Computed values

an extra Mg atom in amorphous Zr41Si11N48 (relaxed from the largest voids, mean over sites) was studied in r2SCAN (remark: not checked against measurements; a learned potential made the glass; the glass settled further at some sites), where its solution energy with respect to elemental bulk Mg equals 0.21 eV.

a wurtzite Al<sub>0.67</sub>Sc<sub>0.33</sub>N(0001) capacitor with short-circuited Mo(110) electrodes (8 cation planes thick, ordered alloy with zigzag chains of the rarer cation, bcc Mo strained to fit the film, abrupt single-domain model, with 1 N removed and 1 O added for each outermost cation at its top interface, polarized toward the top interface) was studied in RPBE on r2SCAN+rVV10 geometries (remark: the same calculation in HSE06 missed its lab check), where its E<sub>C</sub> − E<sub>F</sub> at the interface that the polarisation points away from equals 0.73 eV, its Φ<sub>n</sub> (P pointing toward the interface) equals 0.77 eV, its Schottky barrier for holes Φ<sub>Bp</sub> (P away from the contact) equals 2.12 eV and its hole Schottky barrier height with polarization pointing toward the interface equals 2.09 eV.

The reaction O-H* + Sn(OtBu)4 → O-Sn(OtBu)3* + tBuOH (first ligand exchange) on hydroxylated rutile-SnO<sub>2</sub>(110) carrying 4.7 terminal OH nm⁻² and 4.7 bridging OH nm⁻² (slab model with a 1.29 nm² lateral cell) was studied in r2SCAN+rVV10 (remark: this method missed its lab check on barriers; no saddle was found; sensitive to the slab's thickness; the path ends above the lowest product, and the step's own rise may be far lower), where its effective energy barrier including the desorption step (largest climb from any state to any later state) equals 0.77 eV.

the loss of one H atom from adsorbed CH<sub>3</sub>OH to the Ru(0001) surface, leaving CH<sub>2</sub>OH* and H*, at an oxygen precoverage of 11.8 atoms per nm² (slab area 1.02 × 10⁻¹⁴ cm² per cell) was studied in optB88-vdW//rev-vdW-DF2 (remark: not checked against measurements), where its ΔE<sub>r</sub> (each adsorbed species calculated separately) equals 0.76 eV.

The reaction Ga (adatom) + Si (top layer) → Ga (top layer) + Si (adatom) (an adatom's exchange into the top layer) on clean Si<sub>0.75</sub>Ge<sub>0.25</sub>(001)-(2×1) surface, pseudomorphically strained to Si (−1.0% strain) (slab model with a 2.36 nm² lateral cell) was studied in transition-state theory on HSE06-D3(BJ)//r2SCAN+rVV10 (remark: not checked against measurements; a bare dimer is flat rather than buckled in some state; one random arrangement of the alloy), where its decadic logarithm of the kinetic constant for passing over the barrier, k in s⁻¹, at 400 °C equals 2.2, its decadic logarithm of the kinetic constant for passing over the barrier, k in s⁻¹, at 600 °C equals 4.6, its decadic logarithm of the kinetic constant for passing over the barrier, k in s⁻¹, at 800 °C equals 6.1 and its decadic logarithm of the kinetic constant for passing over the barrier, k in s⁻¹, at 1000 °C equals 7.2.

the B interstitial at the Al-terminated θ-CuAl<sub>2</sub>(001)–Ta-terminated WC-type TaN(0001) coincidence interphase boundary (1 solute per 1.08 nm², 3:15 surface unit cell match, twist angle 15°, TaN strain 0.1% and -3.7%) was studied in RPBE (remark: the same calculation in r2SCAN missed its lab check; an idealized interface, with no sites tried inside the TaN; the fracture surfaces are metastable; may depend strongly on the coverage; the conductor would break within itself first), where its Rice-Wang change in work of separation per solute atom, solute on the TaN fracture surface (negative if embrittling) equals -0.34 eV.

Within HSE06 on r2SCAN+rVV10 geometries, Sc/V co-doped tetragonal HfO<sub>2</sub> (P42/nmc) with 9.38% Sc and 9.38% V on the cation sites (zero stress, one Hf<sub>26</sub>Sc<sub>3</sub>V<sub>3</sub>O<sub>64</sub> special quasirandom structure (SQS)) (remark: the same calculation in r2SCAN+rVV10 missed its lab check; the tetragonal cell is distorted, and is tetragonal only on average) is found to have an energy relative to the polar orthorhombic Pca2_1 phase of -14.8 meV per formula unit.

the first transition state in the aqueous cleavage of the Si-O bond of Si(OSiH3)F2-OSiH3 (a cluster model of SiO2) by water (4 further explicit waters, in pure water, associative path; at this point: Si-O forms) was studied in B3LYP-D4/C-PCM, where its Si(central)–O(leaving) bond length equals 1.609 Å, its imaginary frequency magnitude equals 158 cm-1, its forming Si–O bond distance equals 2.338 Å and its entering group–reaction centre–leaving group angle equals 82 deg.

InGaZnO4 (R3m) with Hf on 4% of the Zn sites (4.9×10²⁰ cm⁻³) (crystal with Ga and Zn in separate layers, periodic array of neutral dopants, at the undoped r2SCAN lattice, no spin-orbit coupling) was studied in LAK on r2SCAN geometries (remark: the same calculation in HSE06 missed its lab check), where its calculated band gap change of the undoped host at the same electron concentration in a jellium background equals 0.012 eV, its optical band gap widening (undoped host, same electron concentration, jellium background) equals 1.133 eV, its optical effective mass of the undoped host with the same number of electrons added in a jellium background equals 0.415 mₑ and its unscreened plasma frequency of the undoped host with the same number of electrons in a jellium background equals 1.81 eV.

The etch step (*Ge)Ge(OH)3 + H2O(g) + NH3(g) → *GeH + Ge(OH)4(g) + NH3(g) (H2O breaking the last Ge-Ge back bond, with NH3 as the proton's relay; once the site has reacted with 2 H2O) on Ge(110) surface with each topmost Ge atom bonded to one H atom (simulation box with 1.36 nm² in-plane area) was studied in transition-state theory on rev-vdW-DF2//r2SCAN+rVV10 (remark: r2SCAN+rVV10 missed its lab check on barriers), where its log₁₀[k(25 °C)/s⁻¹] for reaction from the adsorbed complex equals -2.4, its log₁₀[k(250 °C)/s⁻¹] for reaction from the adsorbed complex equals 3.8 and its log₁₀[k(600 °C)/s⁻¹] for reaction from the adsorbed complex equals 7.2.

A Ge atom (bonded to 3 Ge at 2.49 to 2.50 Å; 3.9 Å from the defect's centre; 0.6 Å into the Ge from the interface) at interstitial H (charge -1; 2.6 Å into the amorphous GeO2 from the interface) in a stack of GeO2 on Ge(001) was studied in PBEsol ΔSCF on HSE06 geometries (remark: atoms' shifts narrowly missed their lab check; one small model of the interface; atoms move off their sites; the H stays a proton, with its electrons on the stack's own atoms), where its Ge 2p CLS vs. the average BE inside defect-free Ge equals -0.91 eV, its initial-state contribution to the Ge 2p core-level shift relative to the mean line position inside the defect-free Ge equals -1.00 eV and its ΔBE(Ge 2p), final-state term, w.r.t. mean line inside defect-free Ge equals 0.09 eV.

Au on Hf's site in HfZrO4 (Pc) (polar orthorhombic phase, Hf and Zr in alternate (001) planes, charge 0, spin 1/2, about C1 symmetry, nucleus: Zr with 7 O at 2.02 to 2.26 Å, 2.13 Å from the atom with the most spin) was studied in PBEsol on HSE06 geometries, where its Voronoi atomic spin population ρ equals -0.004 electrons.

Within rev-vdW-DF2//r2SCAN+rVV10, the etch step CF4(g) → CF3 (on 3 Ti) + F (on 3 Ti) (CF4 breaking its C-F bond) on bare TiN(111), ending in Ti (0.93 nm² cell) (remark: not checked against measurements; r2SCAN+rVV10's magnetism here may be an artefact) is found to have a transition state energy with respect to the separated reactants of 0.40 eV.

Within PBEsol, Cu at the coincidence interface of Rh(111) with TiN(001) (one solute atom per 1.00 nm², matched at 16:11 surface cells, rotated by 4.3°, TiN strained by 2.4% and -0.8%) (remark: the same calculation in r2SCAN missed its lab check; an idealized interface, with no sites tried inside the TiN) is found to have a Rice-Wang change in work of separation per solute atom, solute on the TiN fracture surface (negative if embrittling) of 2.13 eV.

Within transition-state theory on RPBE with PBEsol's prefactor, an isolated Pd adatom at the B-type step (triangular microfacet) on Pt(111) (remark: the same calculation in r2SCAN+rVV10 missed its lab check on barriers; the program warned about an electronic state) is found to have a per-path rate constant for hopping along the foot of the step at 25 °C of 800000 s⁻¹, a per-path rate constant for hopping along the foot of the step at 100 °C of 1.5e+07 s⁻¹, a per-path rate constant for hopping along the foot of the step at 250 °C of 4.4e+08 s⁻¹ and a per-path rate constant for hopping along the foot of the step at 400 °C of 2.8e+09 s⁻¹.

CH<sub>3</sub>CO(a) → CH<sub>3</sub>C(a) + O(a) on the Rh(100) facet was studied in optB88-vdW//rev-vdW-DF2 (remark: not checked against measurements), where its ΔE<sub>r</sub> (each adsorbed species calculated separately) equals 0.00 eV.

SiH<sub>2</sub> at Ni-terminated Ni<sub>2</sub>Si(100) (δ phase, b < a < c axis convention) precovered by 13.4 Si per nm² (slab area 1.05 × 10⁻¹⁴ cm² per cell) was studied in RPBE//rev-vdW-DF2 (remark: the same calculation in rev-vdW-DF2 missed its lab check on clean surfaces), where its formation energy ΔE<sub>f</sub> with respect to gaseous SiH<sub>4</sub> and H<sub>2</sub> equals -0.20 eV and its shift in adsorption energy vs. the clean surface (positive if weaker) equals 0.56 eV.

bond scission in COH* yielding CO* + H* on Si-terminated HfSi(210) (axes chosen so that b < c < a) was studied in RPBE//rev-vdW-DF2 (remark: not checked against measurements), where its ΔE<sub>r</sub> (each adsorbed species calculated separately) equals -0.73 eV.

An In atom (neighbours O at 2.12, 2.13, 2.14 and 2.14 Å; H at 1.87 Å; nearest metal In at 3.13 Å; 1.87 Å from the defect) at interstitial H (charge -1; as H on metal; nearest metals In at 1.9 Å, In at 2.0 Å, Zn at 2.5 Å, Zn at 2.8 Å and In at 3.0 Å) in a-InZnO (In:Zn = 2:1) was studied in r2SCAN (remark: such values missed their lab check, which had only other elements; a learned potential made the glass; usually not the lowest form at this charge), where its nuclear quadrupole interaction constant C_Q(¹¹⁵In) equals 165 MHz and its quadrupolar asymmetry parameter η<sub>Q</sub> equals 0.83.

An N atom (in NH2; bonded to 2 H, and to 2 Ga of the surface) of the adsorbed product of the step NH3 → NH2* + H* (NH3 dissociates at a bond to H) on pristine (010) facet of β-phase Ga<sub>2</sub>O<sub>3</sub> (surface coverage 0.73 nm⁻²) was studied in r2SCAN+rVV10 (remark: the surface is metastable, as it has a lower form; the product may have lower forms), where its N-H bond distance equals 1.02 Å, its shortest N–Ga bond length to the surface equals 1.96 Å, its length of the longest bond from nitrogen to surface gallium equals 2.01 Å and its height z (z = 0 at the top heavy atom of the adsorbate-free surface) equals 1.2 Å.

Within HSE06 on r2SCAN geometries, an O atom (bonded to 4 In; 2.37 Å from the defect) at interstitial H (charge +1; as a hydroxyl; nearest metals In at 2.5 Å, Ga at 2.6 Å, In at 2.6 Å, Ga at 2.8 Å and In at 2.8 Å) in a-InGaO (In:Ga = 2:1) (remark: such values missed their lab check; a learned potential made the glass; the sign means little, as η is near 1) is found to have a NQCC C_Q for ¹⁷O of 2.32 MHz.

Within LAK on r2SCAN geometries, an O atom (bonded to 1 In, 1 Ga and 1 Zn; to 1 In, 1 Ga and 2 Zn without the defect; 3.30 Å from the defect) at an O vacancy with one H 2.4 Å away (charge -1; as H on metal; the missing O was bonded to 1 In, 1 Ga and 2 Zn; the metals nearest to the vacant site are In at 1.7 Å, In at 1.9 Å, Ga at 2.5 Å, In at 2.5 Å and In at 3.4 Å) in amorphous In-Ga-Zn oxide (In:Ga:Zn = 3:2:1) (remark: such values missed their lab check; a learned potential made the glass; it may ionize in a larger cell; metals trap two of the electrons, and in HSE06 such forms are almost never as stable as charge +1) is found to have a NQCC C_Q for ¹⁷O of -3.76 MHz.

Dissolved Ru in niobium trialuminide (I4/mmm, No. 139) (rich limits from the elemental reference phases or the onset of spontaneous vacancy formation, neglecting secondary compound phases) was studied in optB86b-vdW on r2SCAN geometries (remark: the same calculation in r2SCAN missed its lab check; this route is in doubt), where its activation energy for Al-vacancy-mediated diffusion at equilibrium under Nb-rich conditions, referenced to the most stable site equals 2.74 eV and its equilibrium activation energy Q for diffusion via Al vacancies in the Al-rich limit, measured from its lowest-energy site equals 5.54 eV.

An O atom (bonded to 1 In and 2 Ga; 2.93 Å from the defect) at an O vacancy holding one H (charge -1; as H on metal; the missing O was bonded to 1 In and 2 Ga; nearest metals Ga at 1.6 Å, Ga at 1.6 Å, In at 2.3 Å, In at 3.4 Å and Ga at 3.6 Å) in a-InGaO (In:Ga = 1:1) was studied in HSE06 on r2SCAN geometries (remark: such values missed their lab check; a learned potential made the glass; metals trap two of the electrons, and in HSE06 such forms are almost never as stable as charge +1), where its NQCC C_Q for ¹⁷O equals 5.30 MHz.